First-principles data

scalar-relativistic MP2 run on isolated H⁰–Ni⁰ atom pair, lowest-energy state found, with respect to the isolated atoms (remark: not checked against measurements) finished: interatomic potential energy U(r) at r = 0.25 Å = 396.1 eV, interatomic potential energy U(r) at r = 0.3 Å = 255.1 eV, interatomic potential energy U(r) at r = 0.35 Å = 169.1 eV, interatomic potential energy U(r) at r = 0.4 Å = 115.1 eV, interatomic potential energy U(r) at r = 0.45 Å = 80.14 eV, interatomic potential energy U(r) at r = 0.5 Å = 56.92 eV
HSE06 run on substrate-free 1L 2H-MoTe2 with one H adatom (remark: the same atoms are lower as another defect; the spin is unsure; may be a broken-symmetry spin state; such sites, shapes and spins missed their lab check) finished: total spin magnetization for charge state -1 = 0.0 μ_B
detailed balance with unit sticking on rev-vdW-DF2 run on dmbd adsorbed on Ru(10-15), dmbd: 2,3-dimethylbutadiene (remark: this method missed its lab check on binding energies) finished: log10(k_des/s⁻¹) at 200 °C = -15.5, log10(k_des/s⁻¹) at 300 °C = -9.7, log10(k_des/s⁻¹) at 400 °C = -5.6
r²SCAN run on amorphous InGaZnO4, O atom (bonded to 2 Ga and 1 Zn; 1.68 Å from the defect) at interstitial H (charge -1; as a hydroxyl; nearest metals Zn at 2.6 Å, Ga at 2.7 Å, In at 2.7 Å, Zn at 2.8 Å and Ga at 2.8 Å) (remark: not checked against measurements; a learned potential made the glass; metals trap two of the electrons, and in HSE06 such forms are almost never as stable as charge +1; without the cell's charged background, about 0.2 eV higher per unit of positive charge; with the core hole its sign may differ) finished: initial-state chemical shift of the O 1s binding energy from its mean in the defect-free film = 0.24 eV, initial-state contribution to the O 1s binding energy shift, referenced to the same atom with no defect present = 0.26 eV
r²SCAN run on wurtzite AlN co-doped with Mg (16.7% of cation sites) and Si (16.7% of cation sites), (0001) film, +2% biaxial strain, one Al32Mg8Si8N48 SQS, single-domain (remark: not checked against measurements) finished: elastic stiffness constant C11 = 336 GPa, elastic stiffness constant C12 = 102 GPa, elastic stiffness constant C13 = 101 GPa, elastic stiffness constant C33 = 294 GPa, elastic stiffness constant C44 = 120 GPa
harmonic transition-state theory on RPBE//rev-vdW-DF2 run on reaction MoCpN* → MoN* + (Cp)* on Mo(111) (remark: DFT didn't follow the whole path) finished: log10 of the forward rate coefficient in s⁻¹ at 200 °C = 1.6, log10 of the forward rate coefficient in s⁻¹ at 300 °C = 3.6, log10 of the forward rate coefficient in s⁻¹ at 400 °C = 5.0, 300 °C reverse rate constant per site at unit coverages, log10(k/s⁻¹) = 7.8
r²SCAN run on amorphous In-Ga-Zn-O (In:Ga:Zn = 5:1:3), 96 O atoms, sample 2, generated by quenching, no defect introduced (remark: such values missed their lab check; a learned potential made the glass) finished: site-averaged absolute value of C_Q for ¹⁷O (all O sites) = 3.11 MHz, average absolute nuclear quadrupole coupling constant (C_Q) of ¹⁷O for the 31 sites with 3-fold metal coordination = 4.56 MHz, average absolute nuclear quadrupole coupling constant (C_Q) of ¹⁷O for the 61 sites with 4-fold metal coordination = 2.46 MHz, average absolute nuclear quadrupole coupling constant (C_Q) of ¹⁷O for the 4 sites with 5-fold metal coordination = 1.76 MHz
RPBE//rev-vdW-DF2 run on scission of surface-bound Al(CH3)2Cl2 into surface-bound Al(CH3)Cl2 and CH3 on the Al/Rh termination of RhAl(110) finished: intrinsic activation energy of the surface step, from the adsorbed reactant = 0.44 eV
HSE06 on r2SCAN geometries run on amorphous In-Ga-Zn-O (In:Ga:Zn = 10:1:1), In atom (bonded to 6 O; 3.73 Å from the defect) at an O vacancy holding one H (charge +1; as H on metal; the missing O was bonded to 4 In; nearest metals In at 2.2 Å, In at 2.2 Å, In at 2.3 Å, In at 2.3 Å and In at 3.4 Å) (remark: such values missed their lab check, which had only other elements; a learned potential made the glass) finished: ¹¹⁵In NQCC (C_Q) = -232 MHz
r2SCAN-D4//ωB97X-D3(BJ) run on gaseous AlCl2(NHMe), name: dichloro(methylamido)aluminium (remark: this method's mean absolute error is over its lab check's limit) finished: vertical IE = 9.25 eV
ωB97M-V//ωB97X-D3(BJ) run on gaseous Ni(NH2), name: amidonickel finished: spin multiplicity of the ground state = 2
optB88-vdW//r2SCAN+rVV10 run on amorphous Al2O3 with 7.2 OH per nm², reaction O-H* + MoOCl4 → O-MoOCl3* + HCl at a full inhibitor layer of ethanol (bound by EtOH + OH* → C2H5O* + H2O; 5.4 per nm²), 1.11 nm² cell (remark: not checked against measurements; one patch of a glass that a learned potential made; the separated products may be too high; the slab has a lower form) finished: reaction energy to the fully separated products, referenced to the separated reactants = -0.51 eV
HSE06 on r2SCAN geometries run on amorphous In-Ga-Zn-O (In:Ga:Zn = 3:1:1), O vacancy (charge +1; the missing O was bonded to 2 In and 2 Zn; nearest metals Zn at 1.7 Å, In at 2.1 Å, Zn at 2.3 Å, In at 2.4 Å and In at 3.8 Å) (remark: not checked against measurements; a learned potential made the glass; it may ionize in a larger cell; this form is never the stable one in HSE06) finished: standard deviation of the full EPR spectrum due to In, Ga and H hyperfine splittings = 280.1 mT, overall ESR hyperfine broadening from In, Ga and H nuclei (standard deviation σ, single dominant nucleus excluded) = 16.8 mT, spin participation ratio (as a fraction of a cell of about 170 atoms) = 0.046
r2SCAN with semicore states run on amorphous In-Ga-Zn-O (In:Ga:Zn = 3:1:2), Ga atom (bonded to 4 O at 1.82 to 1.90 Å), sample 2, generated by quenching, no defect introduced (remark: such values missed their lab check; a learned potential made the glass) finished: gallium-71 quadrupolar coupling C_Q = 11.3 MHz
detailed balance with unit sticking on r2SCAN+rVV10//rev-vdW-DF2 run on Si-terminated PtSi(011) slab (axes b < a < c) carrying adsorbed SiH3CH3 (remark: the same calculation in rev-vdW-DF2 missed its lab check on binding energies) finished: log10(k_des/s⁻¹) at 200 °C = 11.7, log10(k_des/s⁻¹) at 300 °C = 12.2, log10(k_des/s⁻¹) at 400 °C = 12.4
rev-vdW-DF2 run on CH3CH(CH3)NCHCH3 adsorbed on Ni/Si-terminated NiSi(111) (remark: this method missed its lab check) finished: adsorption energy ΔE_ads (exothermic negative) = -2.19 eV, energy of formation from CH4(g), NH3(g) and H2(g) = 2.33 eV
r2SCAN+rVV10 run on amorphous SiO2 of ordinary density, built by bond switching, one Kr atom, at one cell's lowest site, centred 3.6 Å from the nearest atom of the undisturbed glass, closest contact Kr to O 3.61 Å, at rest (remark: the glass is a bond-switching model) finished: Kr Bader charge = 0.01 e, maximum displacement magnitude among the glass matrix atoms = 0.05 Å, strain energy E_strain of the host glass = 0.00 eV
PBE0-D3(BJ)//ωB97X-D3(BJ) run on gas-phase ion-pair formation e⁻ + Ru(dmae) → Ru⁻ + dmae⁺ (rearranged) + e⁻, dmae: 2-dimethylaminoethoxo (remark: not checked against measurements; a ground state's spin is unsure; an atom's spin-orbit lowering may be too small) finished: thermochemical threshold at 0 K = 7.21 eV
rev-vdW-DF2 run on scission of surface-bound CHCHCH into surface-bound C2H2 and CH on the Al/Ni termination of NiAl(110) (remark: not checked against measurements) finished: reaction energy at infinite separation of the adsorbed species = 0.06 eV
LAK on r2SCAN geometries run on a-GaZnO (Ga:Zn = 1:1), O atom (neighbours Ga at 1.84 Å (which has 3 O), Zn at 1.90 Å (4 O), Zn at 1.94 Å (4 O); 5.69 Å from the defect) at an O vacancy holding one H (charge 0; as H on metal; the missing O was bonded to 1 Ga and 3 Zn; nearest metals Zn at 1.7 Å, Zn at 2.0 Å, Ga at 2.2 Å, Zn at 2.3 Å and Ga at 3.3 Å) (remark: a learned potential made the glass; this form is never the stable one in HSE06) finished: local s spin magnetization inside the PAW sphere = 0.006 electrons, p contribution to the atom's net spin in its projector augmented-wave (PAW) sphere = 0.057 electrons
scalar-relativistic CCSD(T) run on isolated O⁰–Os⁰ atom pair, b = 0 trajectory on the lowest electronic state found, as a function of relative translational energy (remark: not checked against measurements) finished: classical turning point at 300 eV = 0.679 Å, classical turning point at 1000 eV = 0.4825 Å, classical turning point at 3000 eV = 0.328 Å
unimolecular rate theory on r2SCAN-D4//PBE0-D3(BJ) run on gaseous Al(CH3)Br2, 10 Pa in 100 Pa of N2 (remark: the same calculation in ωB97M-V missed its lab check on main-group rates) finished: decadic logarithm of the maximum total rate coefficient for single-step unimolecular decomposition in s⁻¹ at 100 °C = -26.1, decadic logarithm of the maximum total rate coefficient for single-step unimolecular decomposition in s⁻¹ at 200 °C = -17.1, decadic logarithm of the maximum total rate coefficient for single-step unimolecular decomposition in s⁻¹ at 300 °C = -11.4, decadic logarithm of the maximum total rate coefficient for single-step unimolecular decomposition in s⁻¹ at 400 °C = -7.5, temperature for an upper-limit total one-step unimolecular decomposition rate of 0.01 s⁻¹ = 640 °C
ωB97M-V//ωB97X-D3(BJ) run on gaseous Mo, name: molybdenum atom (remark: not checked against measurements) finished: AEA = 0.62 eV
PBEsol on r2SCAN+rVV10 geometries run on polar Pca2_1 Hf0.5Zr0.5O2(001) slab between the (110) faces of two molybdenum electrodes shorted together, 6-cation-layer monodomain ordered-alloy film, abrupt interfaces, body-centered cubic molybdenum strained to match, cubic fluorite as the polarization reference (remark: not checked against measurements; the film is so thin that its interfaces distort its middle) finished: out-of-plane electric field E_z inside the film (negative if antiparallel to P) = -1.1 MV/cm
one-shot HSE06 on r2SCAN+rVV10 orbitals and geometries run on unsupported (001) nanosheet comprising 6 cationic layers of antipolar Pbca-HfO2, clean slab, indexed to a 10.0 × 5.2 × 5.0 Å bulk cell (remark: not checked against measurements) finished: γ_surf (mean of both faces) = 1.75 J/m2, relative energy ΔE referenced to monoclinic P21/c bulk = 531.5 meV per cation, total energy of the corresponding bulk phase relative to the bulk m-phase (P21/c) = 56.9 meV per cation
PBE0-D3(BJ) run on gas-phase reaction PMe2(tBu) → PMe2 + tBu finished: DH_298 (bond dissociation enthalpy) = 257.7 kJ/mol, ΔrS(298 K, 1 bar) = 204 J/(mol K)
PBE0-D3(BJ)//ωB97X-D3(BJ) run on gaseous Ru(CO)4(PMe3), name: tetracarbonyl(trimethylphosphine)ruthenium (remark: not checked against measurements; the ion is at best metastable) finished: VDE (anion) = 1.54 eV
scalar-relativistic r2SCAN run on an isolated pair of neutral O and As atoms, lowest electronic state found, classical scattering by the repulsive part of the potential, O striking As at rest, by laboratory energy (remark: not checked against measurements) finished: nuclear stopping cross section per target atom at a projectile energy of 121 eV = 86.7 eV Å², nuclear stopping cross section per target atom at a projectile energy of 364 eV = 154 eV Å², nuclear stopping cross section per target atom at a projectile energy of 1214 eV = 239 eV Å², nuclear stopping cross section per target atom at a projectile energy of 3641 eV = 321 eV Å²
ωB97M-V/SMD//B3LYP-D4 with 12 explicit outer waters run on C6H6O7²⁻ dissolved in water, singlet, closed by a hydrogen bond from an acidic OH to another of its oxygens, protonated at alcohol O and carboxyl O; ligand, in any protonation state: citrate finished: average total charge on the outer waters (IAO analysis) = -0.60 e
ωB97M-V//ωB97X-D3(BJ) run on gas-phase electron-impact dissociative ionization e + GeCl2(OH2) → GeCl(OH2)⁺ + Cl + 2e (remark: not checked against measurements) finished: thermochemical threshold at 0 K = 10.57 eV
HSE06 (relaxed in HSE06) run on interstitial H in amorphous In-Ga-Zn oxide (In:Ga:Zn = 1:3:2), 168-atom sample no. 3 (remark: a learned potential made the glass; not checked against measurements; the RPA puts such levels lower in energy) finished: E_c − E(+1/-1) between the ground-state sites of the two charge states (q = -1: hydride only) = -0.82 eV, energy of the conduction band minimum relative to the (+1/-1) transition level, between each charge state's most favourable site = -0.52 eV
transition-state theory on rev-vdW-DF2//r2SCAN+rVV10 run on bare W(110), reaction Mo(CO)6 → Mo(CO)5* + CO* at a full inhibitor layer of 2,2,6,6-tetramethyl-3,5-heptanedione (enol) (bound by Hthd → C11H19O2* + ½ H2; 1.3 per nm²), less one molecule per cell,, 1.48 nm² cell, gas at 10 Pa (remark: not checked against measurements; an upper limit; with estimated vibrations) finished: common logarithm of the net per-site reaction rate in s⁻¹ at 150 °C, competition from other reactions ignored = 4.2, common logarithm of the net per-site reaction rate in s⁻¹ at 250 °C, competition from other reactions ignored = 4.2, common logarithm of the net per-site reaction rate in s⁻¹ at 350 °C, competition from other reactions ignored = 4.1